First-principles data

- Ta₅N₆ (P6₃/mcm, no. 193), vanadium at the tantalum position, the lowest of the inequivalent sites: PBEsol on r2SCAN geometries (remark: not checked against measurements) defect formation energy of dissolved V, chemical potentials fixed by bulk V and bulk Ta -0.05 eV
- Ta₄N₅ (I4/m, no. 87), interstitial hafnium: optB86b-vdW on r2SCAN geometries (remark: not checked against measurements; it pushes an atom of Ta off its site) dissolution energy of Hf, referenced to bulk Hf -0.95 eV